lanthanum–yttrium co-doped tetragonal HfO2 (P42/nmc), on 3.12% and 3.12% of cation sites respectively, with 1.56% of O sites vacant as compensation, stress-free, one quasi-random Hf30LaYO63 cell | r2SCAN+rVV10 (remark: the tetragonal cell is distorted, and is tetragonal only on average) | effective coordination number of La 7.9 | mean bond length of La 2.483 Å | effective coordination number of Hf 6.6 | mean bond length of Hf 2.132 Å | effective coordination number of Y 7.9 | mean bond length of Y 2.314 Å